crystal  space group  system  theory  result  observed
NbTe₄  P4/ncc  -  r2SCAN+rVV10  total magnetic moment per atom 0.00 μB per atom  -
HT-clinoenstatite MgO₃Si  -  -  DFT-r2SCAN  density ρ 3.10 g/cc; energy above the convex hull of competing phases 7 meV/atom; cohesive energy 6.04 eV per atom  MgO3Si (phase not stated): density = 3.19 g/cm³ (monoclinic)
Ta2N  P-31m  -  derived from Eliashberg theory (on r2SCAN's linear response, with PBEsol's spin-orbit correction)  clean-limit depairing current density 2.6 MA/cm²  -
PaPb₃  Pm3̄m  -  r2SCAN, with independent particles  imaginary part of the film's refractive index at 365 nm 3.40; 365 nm refractive index (RI) of the film 2.00  -
Zr3HgO  Pm-3m  -  r2SCAN+rVV10  volume 17.7 Å³ per atom  -
Ruddlesden–Popper Ba₃O₇Sn₂  -  temperature: 300  DFT-r2SCAN  lattice thermal conductivity along the most conductive direction at 300 K (BTE, r2SCAN) 6.27 W/(m K); κL (avg., isotopically pure, 300 K, r2SCAN-BTE) 5.33 W/(m K); four-phonon (4ph) share of scattering among the phonons responsible for heat transport at 300 K from the Peierls–Boltzmann equation in r2SCAN 9.0 %; Λ at κ_cum/κL = 0.5 (r2SCAN phonon BTE, 300 K) 35.1 nm; lattice thermal conductivity along the a axis at 300 K from the Boltzmann transport equation with r2SCAN 6.27 W/(m K); κL along b at 300 K (r2SCAN, phonon BTE) 6.27 W/(m K)  -
InLa₂Te  Cmcm  -  r2SCAN+rVV10  bulk modulus K 56 GPa  -
CuCd2InS4  I-42m  (110) surface  DFT-PBEsol  surface energy σ 0.47 J/m²  -